First-principles data

Si3N4 film on the Si(001) substrate, mean line of the regular N atoms inside the amorphous Si3N4 in a stack by PBEsol on HSE06 geometries (remark: one small model of the interface) → σ(ΔE_B) over atoms for N 1s (initial state) 0.38 eV
TiN(111)/monoclinic HfO2(001)/TiN(111) capacitor, mean line of the regular N atoms inside the electrode in a stack by PBEsol on r2SCAN geometries (remark: one small model of the interface) → σ(ΔE_B) over atoms for N 1s (initial state) 0.04 eV